Computed values

- Gd,Ge-codoped polar orthorhombic (Pca2_1) HfO$_{2}$ with Gd on 12.5% and Ge on 6.25% of the cation sites and compensating vacancies on 3.12% of the O sites, stress-free, Hf$_{26}$Gd$_{4}$Ge$_{2}$O$_{62}$ SQS supercell, one configuration: r²SCAN (remark: not checked against measurements) mean high-frequency relative permittivity 4.55